According to DFT (r2SCAN), CuHfSi₂ [P4/nmm] has an a of 3.665 Å and a lattice parameter c of 8.963 Å. As measured, it has a = 3.732, c = 8.99 Å (AsCuSiZr type, X-ray diffraction).
At the rev-vdW-DF2 level, Cl adatoms on the Si-terminated (011) surface of IrSi (axes b < a < c) (1.57 nm² surface supercell) (remark: not checked against measurements; the surface itself rearranges) shows an integral formation energy per adsorbate at 11.4 nm⁻², referred to gaseous Cl₂ of -1.47 eV.